Computed values

We ran r²SCAN on cubic Mg<sub>6</sub>Bi<sub>2</sub>N [Fm-3m, no. 225] and found that its elastic modulus c<sub>11</sub> is 60.1 GPa, its elastic modulus c<sub>12</sub> is 48.9 GPa and its elastic modulus c<sub>44</sub> is 5.7 GPa.
We ran r²SCAN on BaIrSi [Cmce] and found that its elastic modulus c<sub>44</sub> is 50.0 GPa, its elastic modulus c<sub>55</sub> is 12.0 GPa and its elastic modulus c<sub>66</sub> is 10.4 GPa.
When monoclinic Ba<sub>2</sub>Zr<sub>6</sub>O<sub>13</sub> [C2/m, no. 12] is calculated with r²SCAN, the elastic modulus c<sub>11</sub> is 144 GPa, the elastic modulus c<sub>12</sub> is 75.9 GPa, the elastic modulus c<sub>13</sub> is 89.3 GPa, the elastic modulus c<sub>22</sub> is 274 GPa, the elastic modulus c<sub>23</sub> is 72.3 GPa and the elastic modulus c<sub>33</sub> is 219 GPa.
When orthorhombic Ca<sub>2</sub>InGaO<sub>5</sub> [Cmc2<sub>1</sub>, no. 36] is calculated with r²SCAN, the elastic modulus c<sub>11</sub> is 278 GPa, the elastic modulus c<sub>12</sub> is 87.4 GPa, the elastic modulus c<sub>13</sub> is 62.2 GPa, the elastic modulus c<sub>22</sub> is 227 GPa, the elastic modulus c<sub>23</sub> is 98.9 GPa and the elastic modulus c<sub>33</sub> is 161 GPa.
When Fe2Sb3Se [Pm] is calculated with r²SCAN, the elastic modulus c<sub>44</sub> is 53.5 GPa, the elastic modulus c<sub>55</sub> is 88.7 GPa, the elastic modulus c<sub>66</sub> is 76.4 GPa, the elastic modulus c<sub>15</sub> is -4.7 GPa, the elastic modulus c<sub>25</sub> is -1.2 GPa and the elastic modulus c<sub>35</sub> is -9.3 GPa.
We ran r2SCAN+U on rhombohedral CoTiF<sub>6</sub> [R-3, no. 148] and found that its elastic modulus c<sub>11</sub> is 50.0 GPa, its elastic modulus c<sub>12</sub> is -19.3 GPa, its elastic modulus c<sub>13</sub> is 19.3 GPa, its elastic modulus c<sub>33</sub> is 77.8 GPa, its elastic modulus c<sub>44</sub> is 44.1 GPa and its elastic modulus c<sub>14</sub> is -21.3 GPa.
When C2H10Ga2Ge4N2O12 [P-1] is calculated with r2SCAN+rVV10, the elastic modulus c<sub>11</sub> is 102 GPa, the elastic modulus c<sub>12</sub> is 32.7 GPa, the elastic modulus c<sub>13</sub> is 45.1 GPa, the elastic modulus c<sub>22</sub> is 69.5 GPa, the elastic modulus c<sub>23</sub> is 23.4 GPa and the elastic modulus c<sub>33</sub> is 96.9 GPa.
When monoclinic C<sub>2</sub>H<sub>6</sub>BaN<sub>8</sub>O<sub>4</sub> [C2/c, no. 15] is calculated with r2SCAN+rVV10, the elastic modulus c<sub>44</sub> is 12.2 GPa, the elastic modulus c<sub>55</sub> is 24.6 GPa, the elastic modulus c<sub>66</sub> is 9.9 GPa, the elastic modulus c<sub>15</sub> is 13.7 GPa, the elastic modulus c<sub>25</sub> is -0.7 GPa and the elastic modulus c<sub>35</sub> is -1.6 GPa.
When monoclinic BiCo<sub>2</sub>GaS<sub>6</sub> [P2<sub>1</sub>/m, no. 11] is calculated with r²SCAN, the elastic modulus c<sub>11</sub> is 99.1 GPa, the elastic modulus c<sub>12</sub> is 29.9 GPa, the elastic modulus c<sub>13</sub> is 26.1 GPa, the elastic modulus c<sub>22</sub> is 174 GPa, the elastic modulus c<sub>23</sub> is 38.1 GPa and the elastic modulus c<sub>33</sub> is 120 GPa.
We ran r²SCAN on CuInZrSeS2 [Cmcm] (remark: elastically unstable) and found that its elastic modulus c<sub>44</sub> is -5.8 GPa, its elastic modulus c<sub>55</sub> is 32.1 GPa and its elastic modulus c<sub>66</sub> is 16.5 GPa.
When BaIr2Zn3 [Cmcm] is calculated with r²SCAN, the elastic modulus c<sub>44</sub> is 56.8 GPa, the elastic modulus c<sub>55</sub> is 28.0 GPa and the elastic modulus c<sub>66</sub> is 5.6 GPa.
We ran r2SCAN+rVV10 on BaCaPdZn [R3m] and found that its elastic modulus c<sub>11</sub> is 54.5 GPa, its elastic modulus c<sub>12</sub> is 31.7 GPa, its elastic modulus c<sub>13</sub> is 13.2 GPa, its elastic modulus c<sub>33</sub> is 29.0 GPa, its elastic modulus c<sub>44</sub> is 6.3 GPa and its elastic modulus c<sub>14</sub> is 2.8 GPa.